CuMg2O3 (C2/c) | r2SCAN (remark: the magnetic order is undecided) | magnetic moment per atom: 0.00 μB/atom
LiAgY₂Te₄ (P3m1, No. 156) | HSE06 | V/N: 30.4 Å3/atom